Simulation summary

ωB97M-V//r²SCAN+rVV10 predicts that the etch reaction LaCl3(s) + PF3(g) → LaCl3(PF3)(g) of solid LaCl₃ (P63/m) (remark: only r2SCAN+rVV10 has a lab check's verdict) has a net reaction energy per atom removed of 3.39 eV.
HISS gives the C_O defect in hexagonal lanthanum oxide (#164) (M_tot = 0 μ_B at q = +4, M_tot = 1 μ_B at q = +3, metastable state at q = +4) (remark: one charge is never the lowest (negative U); the host also self-traps holes; such barriers missed their lab check, and real ones can be far lower) a ΔEb for hole capture, q = +3 (classical, from potential energy curves along the configuration coordinate) of 0.56 eV and a Marcus barrier for hole capture in charge state +3 of 0.58 eV.
RPBE on rescaled rev-vdW-DF2 geometries predicts that Ir in place of one Pt atom 4.6 Å below the Pt(111) surface (remark: the same calculation in rev-vdW-DF2 missed its lab check on pure metals) has an E_sub (Ir replacing Pt, solid Ir and Pt as references) of 0.21 eV.
a collision-limit estimate on r²SCAN-D4//PBE0-D3(BJ) gives the gas-phase reaction HfCl3(OSiH3) → HfCl2(OSiH3) + Cl (remark: not checked against measurements) a common logarithm of an upper bound on the high-pressure-limit rate constant in s⁻¹ at 200 °C of -38.8, a common logarithm of an upper bound on the high-pressure-limit rate constant in s⁻¹ at 300 °C of -29.0 and a common logarithm of an upper bound on the high-pressure-limit rate constant in s⁻¹ at 400 °C of -22.1.